Q: What does r²SCAN give for a pair made of phosphorus substituting for nitrogen and interstitial hydrogen (P_N–H_i) in gallium mononitride (charge +1, atom: Ga with 2 N at 1.85 Å, 1 H at 1.90 Å and 1 P at 2.18 Å, 1.9 Å from the defect)?
A: The Bader charge of Ga (ground state) is 1.33 e and the change in the Bader charge of Ga (from the perfect crystal) is -0.28 e.